First-principles data

Al7BN8 (Cm), Cr_i center, ordered alloy by HSE => r_min(Cr–N), charge state q = +3 1.93 Å, r_min(Cr–B), charge state q = +1 1.95 Å, r_min(Cr–B), charge state q = 0 1.91 Å, r_min(Cr–B), charge state q = -1 1.72 Å, r_min(Cr–B), charge state q = -3 1.83 Å